First-principles data

| crystal | space group | case | theory | result |
|---|---|---|---|---|
| AgIn2Sn2 | I4mm, no. 107 | (001) in-plane biaxial strain of -0.75% | PBEsol | volume 24 Å³/atom |
| HfNb2TiC4 | C2/m, no. 12 | (100) biaxial strain, ε_∥ = -1.5%, ε_⊥ = 0 | r2SCAN | mean distance to the nearest neighbour 2.197 Å; shortest distance from Ti to its first shell of neighbours 2.200 Å; longest distance from Ti to its first shell of neighbours 2.201 Å |
| LuLaTe6 | - | 2D sheet, in-plane ε_xx = ε_yy = -0.75% | PBE | mean distance to the nearest neighbour 3.129 Å; height between the outermost atoms 9.380 Å; shortest distance from Te to its first shell of neighbours 3.060 Å; longest distance from Te to its first shell of neighbours 3.414 Å |
| AuInS2 | P3m1, no. 156 | - | PBE+D3(BJ) | volume 25 Å³/atom |